First-principles data

Crystal & Space group & System & Theory & Remark & Result \\
\hline
MoCoP (100) & Pnma & slab thickness = 11.5 Å & PBEsol & - & surface energy 3.30 J/m² \\
NiB4 & R-3m & - & r²SCAN & - & lattice constant a 2.901 Å; lattice constant c 14.97 Å \\
Zr2RhCo & Cmcm & - & HSE06 & - & formation energy -0.52 eV per atom \\
SrCaPtAu (110) & F-43m & slab thickness = 10.2 Å & r²SCAN+rVV10 & - & work function 2.59 eV \\
ordered TlBr0.8I0.2 (100) & C2/m & slab thickness = 20.3 Å & PBEsol & - & electron affinity 3.21 eV \\
SrAl2Ge2O8 & P-3 & - & rigid-ion Morse (force field) & - & lowest optical phonon at the zone centre (negative if imaginary) 96.25 cm⁻¹ \\
CaMnNiP2 & I-4m2 & - & PBEsol & - & density of states within about 0.2 eV of the Fermi level 0.612 states/eV per atom; shear modulus (Hill average) 77.29 GPa; Young's modulus (Hill average) 183.9 GPa; elastic constant C11 261.5 GPa; elastic constant C12 80.38 GPa; elastic constant C13 65.42 GPa \\
ordered IrIn0.5Ga0.5 (110) & P4/mmm & slab thickness = 8.4 Å & HSE12s+SOC & - & calculated band gap 0.00 eV \\
Pt5In2Ga & Pbam & - & r²SCAN+rVV10 & doubtful: it includes the strain energy of another functional's geometry & formation energy -0.54 eV per atom \\
Al2PAs & I-42d & (110) surface, 5.9 Å film & r²SCAN+D3(BJ)-ATM & - & electron affinity 5.04 eV \\
InRhF6 & C2/m & sheet, 1 layer & HSE06+D3 & - & ionization energy 8.94 eV \\
NbMnIrAl & F-43m & gallium dopant on an aluminum site, Ga doping level: 25% & HSE06 & doubtful: the average over energy may be far from the value at the Fermi level itself, and can even change the other way & density of states within about 0.4 eV of the Fermi level 0.015 states/eV per atom \\
IrNi5 & Amm2 & - & v2-sregTM & - & density of states within about 0.2 eV of the Fermi level 1.529 states/eV per atom; spin polarisation near the Fermi level -61.59 %; largest spin moment on one atom 0.808 μB \\
ZrPtSe2Te2 & P-3m1 & neutral tellurium self-interstitial, pure-element reservoirs, 24-atom supercell & HSE06 & doubtful: it includes the strain energy of another functional's geometry & formation energy 2.83 eV \\
Hf2V3Rh & R-3m & scandium dopant on a hafnium site, site fraction 1/8 & MVS & doubtful: the average over energy may be far from the value at the Fermi level itself, and can even change the other way & density of states within about 0.4 eV of the Fermi level 0.840 states/eV per atom \\
CrIr2 & P-62m & neutral iridium vacancy (12-fold site), supercell of 27 atoms, under chromium-rich conditions & optPBE-vdW & doubtful: it includes the strain energy of another functional's geometry & formation energy 1.49 eV \\
SrCaSn6 & R-3m & (10-11) surface, 11.5 Å film & N12 & - & work function 3.00 eV \\
Ga6Al2P5Sb3 & R3m & neutral gallium on the aluminum site (site 2 of 2), pure-element reservoirs, 48-atom supercell & PBEsol & - & formation energy 0.03 eV \\
NbGaF6 & R-3 & neutral gallium vacancy, pure-element reservoirs, 32-atom supercell & MS1 & doubtful: it includes the strain energy of another functional's geometry & formation energy 2.79 eV \\
SrSbS2I (110) & P2_1/m & slab thickness = 4.2 Å & HSE06 & - & calculated band gap 3.08 eV \\
Zr6RhSb2 & P31m & neutral Sb vacancy, 27-atom cell, from the pure elements & HSE06 & doubtful: it includes the strain energy of another functional's geometry & formation energy 4.89 eV \\
SrTa2O6 (11-20) & P-31m & slab thickness = 5.3 Å & r²SCAN & - & ionization energy 6.93 eV \\
barite-type TlO4Cl (001) & - & slab thickness = 7.5 Å & TASK & - & calculated band gap 7.04 eV \\
ordered Mg0.5Cd0.5O (100) & Pmmn & slab thickness = 9.4 Å & HSE06 & - & ionization energy 5.31 eV \\
Hf2Zr4Nb2CN7 & C2/m & closely spaced dopants & HSE06 & - & density of states within about 0.4 eV of the Fermi level 0.302 states/eV per atom \\
YCuSi3 & P2/m & - & OFR2 & doubtful: it includes the strain energy of another functional's geometry & formation energy -0.45 eV per atom \\
ThSi2-type YSi2 & I41/amd & Cd substituting for Si, 1 in 20 & PBEsol & - & substitution energy 0.24 eV \\
Sc4HfRu & P4/mmm & - & PBEsol & - & formation energy -0.20 eV per atom \\
HgZn2SeTe2 & Pm & cadmium dopant on a zinc site (site 4 of 4), Cd doping level: 25% & r²SCANh & - & calculated widest gap near the Fermi level 0.966 eV; calculated gap between filled and empty levels 0.966 eV \\
Rh8Al7Sb & I4/mmm & closely spaced dopants & PBEsol & - & density of states within about 0.4 eV of the Fermi level 0.358 states/eV per atom \\
SrRhCoSi2 & I-4m2 & - & HSE06 & - & density of states within about 0.4 eV of the Fermi level 0.239 states/eV per atom \\
Na3CoO2 (100) & P4_2/mnm & slab thickness = 9.3 Å & HSE06 & - & ionization energy 3.44 eV \\